DFT results

[the tool for HSE06 with many-body dispersion] orthorhombic zirconium pentatelluride (space group #63), scheme: MBD-FI, parts: layers: exfoliation energy in HSE06 without a dispersion term = -0.60 meV/Å²